{"formula": "fcc Ag", "case": "Sn substitutional paired with a monovacancy, minimum-energy geometry along the jump path", "xc": "DFT-r2SCAN", "remark": "a rival form or path lies close; the same calculation in PBEsol missed its lab check", "defect relaxation volume [Å3]": 0.2}
{"formula": "reactant complex of the gas-phase abstraction Ni(tmeda)Cl2 + F → Ni(CH3N(CH2)CH2CH2N(CH3)CH3)Cl2 + HF", "case": "doublet; tmeda: tetramethylethylenediamine", "xc": "PBE0-D3(BJ)//ωB97X-D3(BJ)", "remark": "not checked against measurements; spin-contaminated", "enthalpy minus the summed enthalpies of the isolated reactants, all at 298 K [kJ/mol]": -185.0}
{"formula": "B4 ZnO", "case": "Na substitutional on Zn paired with a Si substitutional on Zn, charge +1, C1 symmetry, local vibrational mode: the highest of 4, mainly a stretch of O-Si", "xc": "RPBE at r²SCAN's lattice", "remark": "its lab check passed, but had no case like this", "harmonic vibrational frequency [cm⁻¹]": 895}
{"formula": "single H-for-Sc substitution in the terminating Sc plane of ScSi(010)", "case": "axes c < a < b, H sits at the side of the vacancy, whose formation is included", "xc": "rev-vdW-DF2", "height of H relative to the top atomic plane of the clean surface [Å]": -0.47, "off-centre displacement of the hydrogen atom [Å]": 1.85, "closest hydrogen–silicon contact distance [Å]": 1.73, "closest hydrogen–scandium contact distance [Å]": 2.01, "Bader effective charge of H [e]": -0.57, "greatest distance moved by a host atom [Å]": 0.08}
{"formula": "gaseous Cu(nacnac)(PF3)", "case": "name: (N,N'-dimethyl-2,4-pentanediiminato)(trifluorophosphine)copper", "xc": "B2GP-PLYP-D3(BJ)//ωB97X-D3(BJ)", "remark": "not checked against measurements", "EA_ad [eV]": -0.14, "first VDE of the corresponding monoanion [eV]": 2.58}
{"formula": "MeOH adsorbed on bare WC(0001), ending in W", "case": "intact molecule, surface coverage 1.14 nm^-2", "xc": "RPBE", "min. d(O–W), adsorbate O to surface W [Å]": 2.37}
{"formula": "m-ZrO₂", "case": "Pd substitutional on Zr, spin magnetic moments of 0 and 1 μB in charge states -2 and -3, respectively", "xc": "HISS", "total mass-weighted distortion ΔQ (-2/-3) [amu^½ Å]": 2.25, "ΔR_max between charge states -2 and -3 [Å]": 0.21}
{"formula": "a shorted capacitor of wurtzite Al0.67Sc0.33N (0001) between Ti-ended TiN(111) electrodes", "case": "8 cation planes thick, ordered alloy with zigzag chains of the rarer cation, rock-salt TiN strained to fit the film, single domain, with 1/3 F added for each outermost cation at its top interface, polarized away from the top interface", "xc": "r²SCAN+rVV10", "remark": "not checked against measurements; the electrode is strained by up to 5.6%; an interface reacted", "out-of-plane strain ε33 at the film's midplane (reference: bulk at the same in-plane lattice) [%]": 0.7}
{"formula": "the reaction Rh(acac)(cod)* → Rh(cod)* + acac* on Rh(211) precovered with 7.9 O per nm²", "case": "1.78 nm² cell, acac: acetylacetonate, cod: 1,5-cyclooctadiene", "xc": "r²SCAN+rVV10//rev-vdW-DF2", "remark": "the same calculation in rev-vdW-DF2 missed its lab check on clean surfaces' barriers; the clean surface was searched harder than the layer; only an estimate, as no saddle converged; the slab's lower magnetic state isn't used; it binds differently on the clean surface", "transition-state energy relative to that on the clean surface, both referenced to the gas phase [eV]": 2.37}
{"formula": "a regular Si-O bond near the interface of SiO2 on the polar faces of Al0.25Ga0.75N", "case": "1.6 Å into the amorphous SiO2 from interface 1, the metal face, (0001), of Al0.25Ga0.75N against SiO2, total charge 0, reaction: Si-O + HF → Si-F + H-O", "xc": "r²SCAN+rVV10", "remark": "one path at one site in one model; may include a change elsewhere in the stack; not checked against measurements", "forward energy barrier [eV]": 1.60, "activation energy for the reverse reaction, Ea,r [eV]": 2.72, "ΔE_rxn [eV]": -1.12}
{"formula": "wurtzite GaN", "sg": "No. 186", "case": "Li substitutional on Ga paired with a Mg substitutional on Ga, charge -1, spin 1, about Cs symmetry, nucleus: Ga with 4 N at 1.92 to 1.96 Å, 1.92 Å from the atom with the most spin, mean of 2 alike", "xc": "DFT-HSE06", "remark": "the isotropic part lacks core polarization", "principal value of A(⁶⁹Ga) closest to zero [MHz]": -50.8, "⁶⁹Ga principal hyperfine coupling constant (second largest in magnitude) [MHz]": -51.2, "principal value of A(⁶⁹Ga) with the greatest magnitude [MHz]": -52.8}
{"formula": "biaxially strained (+1.5%) clean Si(001)-(2×1)", "case": "reaction C (second layer) + Si (top layer) → C (top layer) + Si (second layer) (direct exchange between the top two layers; the two bonded atoms swap places directly, with no adatom or vacancy to help), slab model with a 2.44 nm² lateral cell", "xc": "r²SCAN+rVV10", "remark": "not checked against measurements; the reference surface relaxed to a lower form", "reaction energy [eV]": -0.56}
{"formula": "Si–N bond cleavage by water, assisted by acetic acid, in the aqueous phase for the silicon nitride cluster SiF₃–N(SiH₃)₂", "case": "3 extra explicit H2O, [etchant] = 1 M, associative pathway", "xc": "ωB97M-V/C-PCM//B3LYP-D4", "remark": "this method missed its lab check; in ωB97M-V/SMD it lies below a neighboring minimum, so is no barrier from that side", "ΔG of TS2 vs. separated reactants (H transfer, 25 °C) [kJ/mol]": 13.3}
{"formula": "Ti2AlC", "sg": "P63/mmc", "case": "Ga migration by the vacancy mechanism, on Al's site, paired with a vacancy of Al", "xc": "PBEsol on r²SCAN geometries", "remark": "not checked against measurements", "impurity–vacancy binding energy (positive if attractive) [eV]": 0.06}
{"formula": "substitutional Li on the Ta site in amorphous Ta₃₉Al₁₄N₄₇", "case": "average over sites", "xc": "DFT-r2SCAN", "remark": "a learned potential made the glass", "QB(Li) [e]": 0.88, "V_Bader(Li) [Å3]": 3.2, "m_Li [μB]": 0, "distance from Li to its nearest neighbor [Å]": 2.07}
{"formula": "sapphire (Al₂O₃)", "case": "C substitutional on Al paired with a Ca substitutional on Al, lowest-energy configuration for each charge state", "xc": "DFT-HSE06", "remark": "the supercell may bias an open shell's anisotropy; a charge isn't stable at this strain; not checked against measurements", "formation enthalpy change of the defect in charge state -1 with -2% equibiaxial strain in the (001) plane, Fermi energy at the valence-band edge [meV]": 848}
{"formula": "amorphous Ga-Zn-O with Ga:Zn = 1:5", "case": "Zn atom (bonded to 4 O at 1.84 to 2.09 Å), undefected host, quenched structure no. 5", "xc": "r²SCAN with semicore states", "remark": "such values missed their lab check; a learned potential made the glass", "⁶⁷Zn quadrupole coupling constant (C_Q) [MHz]": -28.9}
{"formula": "AlF_ads + H_ads → Al_ads + HF_ads on aluminum-terminated Ni₂Al₃(101̄1)", "xc": "rev-vdW-DF2", "remark": "this method puts whole depositions too far uphill", "reaction energy at infinite separation of the adsorbed species [eV]": 1.93}
{"formula": "α-In₂Se₃-type monolayer of Ga₂S₂Se (S-Ga-Se-Ga-S from the bottom)", "case": "initialized polar with the tetrahedrally coordinated metal underneath the octahedrally coordinated one, then relaxed", "xc": "HSE06 on r²SCAN+rVV10 geometries", "remark": "not checked against measurements", "OOP 2D polarization (positive when pointing up) [pC/m]": -13.34, "out-of-plane electrostatic potential difference Δφ, vacuum above minus below [V]": -1.507}
{"formula": "amorphous 1:3:2 indium-gallium-zinc oxide", "case": "O atom (bonded to 1 In, 2 Ga and 1 Zn; 3.21 Å from the defect) at interstitial H (charge -1; as a hydroxyl; nearest metals Ga at 2.4 Å, Zn at 2.4 Å, In at 2.7 Å, Ga at 3.0 Å and Ga at 3.0 Å)", "xc": "DFT-r2SCAN", "remark": "such values missed their lab check; a learned potential made the glass; metals trap two of the electrons, and in HSE06 such forms are almost never as stable as charge +1", "nuclear quadrupole coupling constant C_Q of ¹⁷O [MHz]": 2.75, "asymmetry ηQ of the quadrupole coupling tensor": 0.81}
{"formula": "InAl₃P₄", "sg": "No. 215", "case": "Er substitutional on Al, ordered alloy, chemical potentials referenced to the elemental phases", "xc": "r²SCAN with HSE06 band edges", "remark": "the guest's 4f shell is frozen; not checked against measurements", "ΔHf (EF = E_VBM + Eg/2) [eV]": -0.31, "energetically most favorable charge state, Fermi level halfway between VBM and CBM [e]": 0.00}
{"formula": "InGaZnO₄", "sg": "No. 10", "case": "Ga-on-Zn antisite paired with interstitial O, cation-ordered cell, M = 1 μB at charge 0, M = 0 μB at charge -1", "xc": "HISS", "remark": "one charge is never the lowest (negative U); such values missed their lab check", "emission linewidth at 0 K for hole capture by the -1 charge state [eV]": 0.45}
{"formula": "HfO₂", "sg": "No. 29", "case": "F substitutional on O paired with a Sc substitutional on Hf, charge -1, spin 1/2, on the O site with 3 Hf at a mean 2.10 Å, about C1 symmetry, nucleus: Hf with 7 O at 2.05 to 2.23 Å, 3.41 Å from the atom with the most spin", "xc": "DFT-HSE06", "remark": "hardly checked against measurements for such a metal; this charge is never the stable one; the electron may be partly the host's own; the orbital term is left out, and may be large; the isotropic part lacks core polarization", "¹⁷⁷Hf Fermi contact hyperfine interaction [MHz]": 32.6, "¹⁷⁷Hf anisotropic hyperfine parameter b (A∥ = a + 2b) [MHz]": -0.90}
{"formula": "near-interface interstitial H atom in the Si₃N₄-on-GaN(11̄00) stack", "case": "5.8 Å into the GaN from interface 2, bonded to 1 Ga + 1 N at charge +1, bonded to 3 Ga at charge -1", "xc": "DFT-HSE06", "remark": "one site in one model", "net spin magnetic moment in charge state +1 [μB]": 0.00, "H–N bond length, the shortest bond of the H atom, in charge state +1 [Å]": 1.005, "IAO charge of the H atom, charge state +1 [e]": 0.24}
{"formula": "amorphous 3:1:1 indium-gallium-zinc oxide", "case": "O vacancy holding one H (charge 0; as H on metal; the missing O was bonded to 3 In; nearest metals In at 2.0 Å, In at 2.1 Å, In at 2.1 Å, Ga at 3.5 Å and In at 3.8 Å)", "xc": "LAK on r²SCAN geometries", "remark": "not checked against measurements; a learned potential made the glass; it may ionize in a larger cell; this form is never the stable one in HSE06", "rms width of the whole ESR spectrum from In, Ga and H hyperfine coupling [mT]": 506.1, "rms width of the whole ESR spectrum from In, Ga and H hyperfine coupling with the dominant nucleus omitted [mT]": 28.6, "spin participation ratio (as a fraction of a cell of about 170 atoms)": 0.035}
{"formula": "the aqueous cleavage of the Si-O bond of Si(OSiH3)(OH)2-OSiH3 (a cluster model of SiO2) by acid hydrolysis with H3O⁺", "case": "no further explicit waters, etchant at 1 mol/L, associative path", "xc": "DLPNO-CCSD(T)/CBS//B3LYP-D4 plus ωB97M-V/SMD solvation", "remark": "this method missed its lab check; the change with temperature is unreliable; with so few waters the barrier may be far off", "common logarithm of the transition-state theory (TST) rate per bond per second in 1 molar etchant at 80 °C": 0.3, "common logarithm of the transition-state theory (TST) rate per bond per second in 1 molar etchant at 160 °C": 1.6}
{"formula": "HfZrO₄", "sg": "No. 65", "case": "Cd substitutional on Zr", "xc": "DFT-r2SCAN", "remark": "this charge state isn't settled", "Cd site-projected magnetic moment inside the PAW augmentation sphere, defect charge +1 [μB]": 0.02, "Cd site-projected magnetic moment inside the PAW augmentation sphere, defect charge -1 [μB]": 0.10}
{"formula": "Si₃Ge (space group P-4m2) in which C replaces 0.521% of the Si atoms (1.9×10²⁰ cm⁻³)", "case": "ordered-alloy host, neutral dopant superlattice, 4 Si nearest neighbors, lattice fixed at the undoped r2SCAN value, -42m site, without SOC", "xc": "LAK on r²SCAN geometries", "remark": "not checked against measurements; another form is close in energy, and other methods may prefer it", "Γ→Z conduction valley energy at fraction 0.33 relative to the conduction band edge (undoped host) [eV]": 0.156, "doped-minus-undoped energy of the conduction valley at 0.33 of the way from Γ to Z relative to the conduction band edge [eV]": 0.010}
{"formula": "H₂O* dissociation to OH* + H* on CO/Mo(110) with 12.5 CO species/nm²", "case": "slab area 1.12 × 10⁻¹⁴ cm² per cell", "xc": "harmonic transition-state theory on optB88-vdW//rev-vdW-DF2", "remark": "the same calculation in rev-vdW-DF2 missed its lab check on clean surfaces' barriers; any barrier to entering the layer is left out", "log10(sr) at 300 °C, with sr the reactive sticking coefficient without blocking by the layer": -6.0}
{"formula": "the transition state of the gas-phase oxidative addition IrCp + NH3 → IrH(NH2)Cp", "case": "triplet path", "xc": "ωB97X-D3(BJ)", "magnitude of ν_imag [cm⁻¹]": 1311, "sum of Hirshfeld charges on the atoms of the first reactant [e]": -0.06, "net unpaired spin population on the atoms from the first reactant": 1.63}
{"formula": "reaction Ru(acac)3* → Ru(acac)2* + acac* on Al-terminated RuAl(100) precovered with 11.2 H per nm²", "case": "1.61 nm² cell, acac: acetylacetonate", "xc": "RPBE//rev-vdW-DF2", "activation energy from the adsorbed reactant [eV]": 0.28}
{"formula": "In₂O₃ glass", "case": "reaction In-O + HBr → In-Br + H-O of one molecule with one In-O bond, averaged over 3 representative bonds", "xc": "r²SCAN on r²SCAN+rVV10 geometries", "remark": "the same calculation in r2SCAN+rVV10 missed its lab check on reaction energies; a learned potential made the glass; the search is unsure in glasses with a metal; many such bonds gave no path; at some sites the attacked bond doesn't fully break; at some sites the energy may include a settling of the glass; at some sites the gap nearly closes, so one determinant may be unreliable", "ΔE_rxn (vs. free molecule + empty glass, negative = favourable) [eV]": 1.81}